{"formula": "Ni3 Pd1 Pt1", "sg": "Imm2, #44", "xc": "MACE-MPA-0 (machine-learned potential)", "lowest optical phonon frequency at Γ (imaginary shown as negative) [cm-1]": 93.53}
{"formula": "Mn2 Ni2 Pd1 Pt1", "sg": "P4/mmm, #123", "case": "at a pressure of 6 GPa", "xc": "DFT-PBEsol", "mean atomic volume [A^3/atom]": 12.5}
{"formula": "Ba1 O5 Ti2", "sg": "Pnma, #62", "case": "uniaxial [010] strain of +0.8%", "xc": "DFT-PBEsol", "E(ε) − E(0) [meV atom⁻¹]": 0.441, "σ (uniaxial, tension positive) [GPa]": 1.330}
{"formula": "C14H16Cu2N8S4", "sg": "P-1, #2", "xc": "MN15", "maximum site-projected spin moment [μB]": 0.497}
{"formula": "sphalerite (ZnS)", "xc": "PET-OMAD-S (machine-learned potential)", "energy difference ΔE with respect to the P63mc phase [meV atom⁻¹]": -0.51}
{"formula": "Al5 As1 Sb4", "sg": "I-4, #82", "xc": "DFT-PBEsol", "lowest optical phonon frequency at Γ (imaginary shown as negative) [cm-1]": 79.03, "average ε∞": 11.68, "direction-averaged n(0)": 3.417}
{"formula": "Cd1 Se7 Zn6", "sg": "R3m, #160", "case": "(0001) biaxial strain, ε = -0.75%", "xc": "DFT-r2SCAN", "electron effective mass m* [m_0]": 0.12}
{"formula": "Ba1 Cl1 O6 Rh1", "sg": "P312, #149", "xc": "DFT-PBEsol", "remark": "doubtful: two programs disagree under PBEsol", "formation energy from the elements [eV/atom]": -0.74}
{"formula": "Ag3 Au3 In5 Sn1", "sg": "P3m1, #156", "xc": "HSEsol", "mean atomic volume [A^3/atom]": 22.0}
{"formula": "Ba1 Co4 P4 Y1", "sg": "P4/mmm, #123", "case": "at a pressure of 3 GPa", "xc": "r2SCAN+rVV10", "density of states within about 0.2 eV of the Fermi energy [states/eV per atom]": 0.714}
{"formula": "Al1 Mo1 Nb2", "sg": "Fm-3m, #225", "xc": "DFT-PBEsol", "density of states within about 0.2 eV of the Fermi energy [states/eV per atom]": 1.075, "mean Fermi velocity ⟨vF⟩ [10⁵ m/s]": 3.035, "elastic tensor component C11 [GPa]": 182.8, "elastic tensor component C12 [GPa]": 195.3, "elastic tensor component C44 [GPa]": 70.08}
{"formula": "FePt6Hg", "sg": "P4/mmm", "case": "on the lattice of FePt6Zn", "xc": "DFT-PBEsol", "total magnetic moment per atom [μ_B/atom]": 0.51}
{"formula": "CuNbSe3", "sg": "R-3", "xc": "DFT-PBEsol", "formation energy from the elements [eV/atom]": -0.49}
{"formula": "Mn2 Se4 Sn1", "sg": "I-42m, #121", "xc": "DFT-r2SCAN", "total magnetic moment per atom [μ_B/atom]": 0.00}
{"formula": "Ag2 Co3 Mo3", "sg": "Pmm2, #25", "xc": "EAM (force field)", "remark": "without LO-TO splitting", "highest-frequency Γ mode without LO–TO splitting [cm-1]": 313}
{"formula": "Ag3 Al2 Sr1", "sg": "P6/mmm, #191", "case": "uniaxial [0001] strain of +3%", "xc": "DFT-PBEsol", "calculated band gap Eg [eV]": 0.00}